Simulation summary

Compound, Symmetry, Theory, Remark, Calculated E_gap [eV]
Fe6Co3Si2Ge, #12, GGA-PBEsol, doubtful: it relaxed to a cell whose proportions differ from the given one's by over 8%, 0.00